amorphous Ga-Zn-O with Ga:Zn = 5:1, O atom (bonded to 2 Ga and 1 Zn; 3.73 Å from the defect) at interstitial H (charge +1; as a hydroxyl; nearest metals Ga at 2.4 Å, Ga at 2.5 Å, Ga at 2.5 Å, Zn at 3.0 Å and Ga at 3.1 Å) by DFT-r2SCAN (remark: such values missed their lab check; a learned potential made the glass) => C_Q(¹⁷O) 5.81 MHz, electric field gradient asymmetry parameter 0.24
amorphous form of InGaZnO4, O atom (bonded to 2 In and 1 Zn; 2.83 Å from the defect) at an O vacancy holding one H (charge -1; as H on metal; the missing O was bonded to 2 In, 1 Ga and 1 Zn; nearest metals In at 1.8 Å, Zn at 1.9 Å, Ga at 2.3 Å, In at 2.6 Å and Zn at 3.0 Å) by HSE06 on r2SCAN geometries (remark: such values missed their lab check; a learned potential made the glass; it may ionize in a larger cell; metals trap two of the electrons, and in HSE06 such forms are almost never as stable as charge +1) => C_Q(¹⁷O) 5.22 MHz